Within r2SCAN+rVV10, one O2 molecule on free-standing monolayer h-BN with a ten-atom, two-ring pore whose 8 edge atoms are each terminated by one H (at the physisorption energy minimum on the upper face of the relaxed, face-asymmetric defect) (remark: the molecule can also react with the sheet) is found to have a height of its centre of mass above the sheet's mid-plane of 1.97 Å, a lateral distance of its centre of mass from the defect's centre of 0.05 Å, an acute angle between the molecule's axis and the sheet's normal of 89 degrees, a Bader charge of the molecule of -0.01 e, a shortest distance from the molecule's O to the sheet's H of 2.62 Å and a O-O bond length in the molecule of 1.224 Å.

A hydroxyl's O at interstitial H (charge +1) in amorphous InGaZnO_x (In/Ga/Zn molar ratio 2/1/2) was studied in LAK with a full core hole on r2SCAN geometries (remark: such values missed their lab check; a learned potential made the glass; some sites aren't minima in HSE06; some sites include a lasting rearrangement of the glass), where its shift of the onset of the O K-edge absorption (relative to the same atom without the defect, mean over the 6 sites where it's bonded to 2 In and 1 Zn) equals 2.00 eV, its shift of the onset of the O K-edge absorption (relative to the same atom without the defect, mean over the 4 sites where it's bonded to 1 In and 1 Zn) equals 1.67 eV, its shift of the onset of the O K-edge absorption (relative to the same atom without the defect, mean over the 4 sites where it's bonded to 1 In and 2 Zn) equals 2.07 eV, its shift of the centroid of the O K-edge absorption (relative to the same atom without the defect, mean over 28 sites) equals 1.03 eV, its shift of the centroid of the O K-edge absorption (relative to the same atom without the defect, lowest of 28 sites) equals 0.60 eV and its shift of the centroid of the O K-edge absorption (relative to the same atom without the defect, highest of 28 sites) equals 1.51 eV.